DFT results

PET-MAD corrected by r2SCAN, by classical dynamics run on Cu7S4 [P1], element: Cu, temperature: 500, vacancies: 0 finished: base-10 logarithm of the copper tracer diffusion coefficient (or its upper limit) in the pristine crystal at 500 K from molecular dynamics using a DFT-corrected interatomic potential = -5.57 cm²/s, Cu diffusion activation energy Ea (pristine crystal, MD with a DFT-corrected MLIP) = 0.21 eV
r²SCAN run on Mo6HfS8 [R-3] finished: cell volume per atom = 17.4 Å³/atom
r²SCAN run on InLuF6 [R-3] finished: E_f = -3.56 eV per atom
r²SCAN run on TaTi2O2N [P-6m2] finished: bulk modulus B0 = 248 GPa
r²SCAN run on Ag3O(SO4) [Cc] finished: cell volume per atom = 14.6 Å³/atom
r²SCAN run on Ta2Si3As [P4/nmm] finished: magnetic moment per atom = 0.00 μB/atom
a search for hops corrected in HSE06 (with a learned potential, which alone relaxed some or all structures) run on orthorhombic BeSiN2 [Pna21], ion: Cu, by: interstitial, directions: 1 finished: Em (Cu_i, lowest-barrier path, HSE06) = 0.54 eV
r2SCAN+rVV10 run on Ta9S [P4/nmm] finished: magnetic moment per atom = 0.00 μB/atom
r²SCAN run on CoAsS [P213] finished: computed Eg = 1.13 eV; vs experimental value: CoAsS (cobaltite, Pca21): band gap 0.6 eV (298 K)
r²SCAN run on Be2PoTe [I-42d] finished: shear modulus = 38 GPa, Young's modulus of elasticity = 94 GPa
r²SCAN run on GaBe2PN4 [I-4], non-spin-polarized finished: E_f = -1.02 eV per atom
r²SCAN run on PtRe2W6C7 [P-6m2] finished: average energy of a set of vacancies = 3.44 eV
r2SCAN+rVV10 run on Al2PtRhNi2NaRbSi2 [Pmm2] finished: shear modulus = 26 GPa, Young's modulus of elasticity = 66 GPa
r²SCAN run on NiAs-type SnCu, (11-22) surface plane, slab: large finished: E_ads(H) from r2SCAN = 0.09 eV
DD-r2SCANH with spin-orbit coupling run on ZrTeO4 [P2_1/c] finished: excess of the smallest direct bandgap over the fundamental bandgap at the DD-r2SCANH level = 0.07 eV
r2SCAN+rVV10 run on Ga2Os [Fddd] finished: E_f = -0.21 eV per atom
r2SCANh run on Lu15Ti7WO40H [P1] finished: ρ_calc = 7.07 g/cm3
r²SCAN run on RuMgSi [P4/nmm] finished: cell volume per atom = 16.6 Å³/atom
HSE run on La3MnGaSe7 [P63] finished: computed direct gap Eg^dir = 2.83 eV, computed band gap with SOC = 2.60 eV
PBE0 run on Y7AlGeSi7O28 [P1] finished: cell volume per atom = 12.6 Å³/atom
r2SCAN+rVV10 run on CdLiNaSiSe4 [Pc], (010) surface plane, against: water finished: VBM depth below vacuum (semi-local functional) = 5.15 eV, semilocal electron affinity χ = E_vac − EC = 2.95 eV
r²SCAN run on Co2Ge3 [P-3m1] finished: cell volume per atom = 13.6 Å³/atom
r²SCAN run on B1 chromium nitride, H interstitial (H_{i}) (remark: may include the filling of a band) finished: binding energy Eb of one inserted H atom = -2.09 eV
r²SCAN run on L21 GaMnNi2, (211) surface plane finished: vacuum work function = 4.27 eV